Calculated properties

Task: estimate the DD-RSH-CAM result for a Bi-for-Al substitution in w-AlN.
Answer: closest bismuth–nitrogen distance, charge state -1 2.22 Å, Δr(Bi) from the lattice site, q = -1 0.27 Å, closest bismuth–nitrogen distance, charge state -2 2.25 Å, Δr(Bi) from the lattice site, q = -2 0.39 Å, closest bismuth–nitrogen distance, charge state -3 2.38 Å and Δr(Bi) from the lattice site, q = -3 0.43 Å